Computed values

Cu2GeSeS2 (space group Cmc21), temperature: 1200 by PET-MAD, by classical dynamics → average linear CTE (300–1200 K, MD with a universal MLIP) 17.5 ppm/°C